Formula; Space group; Functional; Remark; Result
Co2PdS4; Fd-3m; DFT (r2SCAN); -; net moment 0.00 μB/atom
YBiRu2O7; Imma; DFT (r2SCAN); -; volume 12.2 Å³/atom
YRu2B2 (111); Fddd; DFT (r2SCAN); on (111), with the saddle 0.78 eV below the gas; barrier to splitting gaseous H2O in r2SCAN 0.00 eV
ZrVSn; I4/mmm; DFT (r2SCAN); -; volume 20.2 Å³/atom
Pb7Al16SbTe32; I422; HSEsol; -; "density 5.88 g/cm³; energy above competing phases 31 meV/atom"
Na2CdSnS4 (001); I-42m; r2SCAN+rVV10; -; ionization energy 3.55 eV
PrMoO4; C2/c; r2SCAN+U; -; "shear modulus 62 GPa; Young's modulus 162 GPa"
AlGeO3; P-31m; hybrid DFT (HSE06); -; computed band gap 5.09 eV